[rev-vdW-DF2] reaction MoCp2Cl2* → Mo(cyclo[CCHCHCHCH])CpCl2* + H* on Mo(110) precovered with 11.4 Si per nm², 1.75 nm² cell (remark: this method missed its lab check on clean surfaces' barriers; the surface itself rearranges; it binds differently on the clean surface): TS energy shift, covered minus clean surface, gas-referenced = 2.29 eV
[DFT-r2SCAN] B3 AlAs, diffusion of Al-site In via Al vacancies, path: the lowest for long-range travel, charge -3 (remark: a rival form or path lies close; not checked against measurements): migration volume ΔV_m = ∂E_m/∂P = -3.4 Å^3, rate of change of the diffusion barrier with equibiaxial tensile strain in the (001) plane, lowest value over orientations = -43 meV/%, strain derivative of the migration barrier for biaxial strain in the (001) plane (tensile positive), maximum over orientations = 117 meV/%, min. dE_m/dε over orientations (uniaxial stress ∥ [110], tensile ε > 0) = -22 meV/%, largest (most positive) strain coefficient of the migration energy among orientations, under uniaxial tension along [110] = 79 meV/%
[ωB97M-V/SMD//B3LYP-D4] the aqueous cleavage of the Si-O bond of SiH(CH3)2-OSiH3 (a cluster model of a silylated oxide or low-k film) by HF2⁻, 3 further explicit waters, etchant at 1 mol/L, associative path (remark: this method missed its lab check): E_el(reactant complex) − E_el(separated reactants) = -28.1 kJ mol⁻¹, electronic energy of the first transition state (Si-F bond formation) relative to the separated reactants = 29.2 kJ mol⁻¹, ΔE_el(separated reactants → intermediate adduct) = -7.5 kJ mol⁻¹, E_elec(TS2, Si–O breaking and H transfer) − E_elec(separated reactants) = 3.6 kJ mol⁻¹, E_elec(PC) rel. to isolated reactants = -30.2 kJ mol⁻¹
[DFT-r2SCAN] VN [P-6m2, No. 187], vacancy-mediated migration of Ni, on V's site, paired with a vacancy of V: net atomic charge of Ni from Bader analysis, lowest-energy state = 0.70 e, m_Ni, lowest-energy state = 0 Bohr magnetons, relaxation volume Ω_rel of the lowest-energy state = -0.6 Å^3, closest Ni-N contact in the lowest-energy structure = 1.89 Å